Calculated properties

r2SCAN run on tetragonal Pt1 Ru1 (P4/mmm, tetragonal) finished: density of states within about 0.4 eV of the Fermi level = 1.291 states/eV per atom, highest zone-centre vibration of the computed cell = 215.9 cm⁻¹
LDA run on tetragonal zinc silicate (Zn2SiO4) (I-42m, tetragonal), uniaxially strained by -0.5% along [001] finished: energy relative to the unstrained cell = 0.034 meV/atom, uniaxial stress, positive in tension = -0.187 GPa
PET-OMat-S (machine-learned potential) run on Al2BP3 (P3m1), +2% uniaxial strain along [0001] finished: volume = 18.0 Å³/atom
r2SCAN run on trigonal Cd1 K1 Li1 S2 (P3m1, trigonal) finished: lattice constant a = 4.195 Å, lattice constant c = 7.648 Å, density = 3.171 g/cm³, mean distance to the nearest neighbour = 2.644 Å
r2SCAN run on tetragonal F2 Ga2 Mo1 O8 W1 (P-4m2, tetragonal), uniaxially strained by +0.8% along [100] finished: lowest optical phonon at the zone centre (negative if imaginary) = -71.11 cm⁻¹
r2SCAN run on tetragonal Au1 Co1 P1 (P4/nmm, tetragonal) (remark: doubtful) finished: mean distance from the Au site to its first shell of neighbours = 2.386 Å
HSE06 run on tetragonal Au2 In1 Sn3 (P-4m2, tetragonal) (remark: without LO-TO splitting) finished: highest zone-center phonon frequency = 144 cm-1
r2SCAN run on monoclinic Cu1 S3 Sc1 Sn1 (P21/m, monoclinic) finished: hole mass (harmonic mean over directions) = 0.615 m_e
HSE06 run on monoclinic Pb1 Se2 Te2 Zn3 (Pm, monoclinic) finished: density = 5.878 g/cm³, mean distance to the nearest neighbour = 2.560 Å, lattice constant a = 7.179 Å, lattice constant b = 4.325 Å, lattice constant c = 8.090 Å, β of the conventional cell = 113.3 °
SCAN run on hexagonal Ag1 Ba1 Sb1 (P-6m2, hexagonal) finished: density of states within about 0.2 eV of the Fermi level = 0.156 states/eV per atom, mean Fermi velocity = 2.012 10⁵ m/s
HLE16 run on trigonal O9 Sr3 Ti2 Zr1 (P-3m1, trigonal) finished: computed smallest direct gap = 2.344 eV
HISS run on hexagonal molybdenum monoarsenide (MoAs) (P63/mmc, hexagonal) finished: density of states within about 0.2 eV of the Fermi level = 0.293 states/eV per atom
r2SCAN+D3(BJ) run on 4Ha-tantalum diselenide, under biaxial strain of -3% in the (0001) plane finished: strain normal to the (0001) plane = 0.882 %
PBEsol run on orthorhombic B4 Ir2 Ta1 (Immm, orthorhombic) finished: volume = 9.6 Å³/atom
r2SCAN50 run on rhombohedral Al1 Ga1 I6 Sn1 (R3, rhombohedral), uniaxially strained by +1% along [1-100] finished: computed smallest direct gap = 5.042 eV
r2SCAN run on orthorhombic B3 P2 Sb1 (Imm2, orthorhombic), under 4 GPa pressure (remark: without LO-TO splitting) finished: highest zone-center phonon frequency = 817 cm-1
r2SCAN+D3(BJ) run on monoclinic Pt1 S1 Se1 (C2/m, monoclinic), under biaxial strain of -1.2% in the (100) plane finished: lattice constant a = 11.60 Å, lattice constant b = 3.558 Å, lattice constant c = 6.171 Å, density = 8.090 g/cm³, mean distance to the nearest neighbour = 2.415 Å, shortest distance from Se to its first shell of neighbours = 2.492 Å
PET-OMat-S (machine-learned potential) run on HfNbC (Pmn21) finished: lowest optical phonon at the zone centre (negative if imaginary) = 75.59 cm⁻¹
LDA run on rhombohedral Ge1 Si3 Sn6 (R3m, rhombohedral), uniaxially strained by -0.5% along [11-20] finished: energy relative to the unstrained cell = 0.133 meV/atom, uniaxial stress, positive in tension = -0.363 GPa
HSE06 run on cubic F6 Y1 Zr1 (Fm-3m, cubic), uniaxially strained by +1.5% along [110] (remark: without LO-TO splitting) finished: highest zone-center phonon frequency = 569 cm-1
PBEsol run on tetragonal O4 Sb1 Y1 (I41/amd, tetragonal) finished: elastic constant C33 = 281.5 GPa, elastic constant C44 = 51.66 GPa, Poisson's ratio (Hill average) = 0.342, longitudinal speed of sound in a polycrystal = 6.040 km/s, transverse speed of sound in a polycrystal = 2.958 km/s, elastic Debye temperature = 405.3 K
HSE06 run on monoclinic Fe2 I6 Sn1 (C2/m, monoclinic) finished: net magnetic moment = 0.89 μB/atom
rev-vdW-DF2 run on trigonal S1 Te1 W1 (P-3m1, trigonal), under biaxial strain of +0.8% in the (0001) plane finished: energy relative to the unstrained cell = 1.491 meV/atom, mean in-plane stress, positive in tension = 1.626 GPa
PBEsol run on orthorhombic Hf1 O8 Si1 Ti2 (Imm2, orthorhombic) (remark: without LO-TO splitting) finished: highest zone-center phonon frequency = 837 cm-1
HSE06 run on tetragonal lithium zinc bromide (Li2ZnBr4) (I-4, tetragonal) finished: computed band gap = 5.17 eV
r2SCAN run on triclinic zinc metatitanate (ZnTiO3) (P-1, triclinic) finished: longest distance from O to its first shell of neighbours = 2.183 Å
PBEsol run on trigonal Al3 Ga1 N6 Sc2 (P3m1, trigonal) finished: formation energy = -1.36 eV/atom
LDA run on cubic C1 Hf1 N3 Ti3 (Pm-3m, cubic) finished: density of states within about 0.2 eV of the Fermi level = 0.333 states/eV per atom, shear modulus (Hill average) = 215.5 GPa, Young's modulus (Hill average) = 524.4 GPa, elastic constant C11 = 692.8 GPa, elastic constant C12 = 115.9 GPa, elastic constant C44 = 177.1 GPa
r2SCAN+rVV10 run on SiGe9 (Cm) finished: formation energy = 0.00 eV/atom
r2SCAN run on CdAs2PbO6 (R3) finished: density = 5.554 g/cm³, mean distance to the nearest neighbour = 1.869 Å, lattice constant a = 5.909 Å, lattice constant c = 16.77 Å, mean distance from the As site to its 6 nearest neighbours = 2.486 Å
LDA run on monoclinic Al1 Ga3 P2 Sb2 (Pm, monoclinic) finished: volume = 23.6 Å³/atom
r2SCAN run on tetragonal Ag1 As2 Ga3 Se2 (P-4m2, tetragonal), (110) biaxial strain, ε∥ = +2.4%, ε⊥ = 0 (remark: without LO-TO splitting) finished: highest zone-center phonon frequency = 266 cm-1